First-principles data

RbSnAlF₆ (space group P1, no. 1) by PET-MAD-S 1.6+D3(BJ) (machine-learned potential) (remark: doubtful) => Hill shear modulus 15.37 GPa, Hill Young's modulus EH 38.51 GPa, νH 0.253, polycrystalline longitudinal sound velocity 3.314 km s⁻¹, S-wave velocity of the polycrystalline material 1.907 km s⁻¹, Debye temperature derived from elastic moduli 255.3 K
Ca₅B₃O₉F (space group Cm, no. 8) by r²SCAN+D3(BJ) => relative permittivity εr (electronic contribution, averaged over directions) 2.787, direction-averaged n(0) 1.669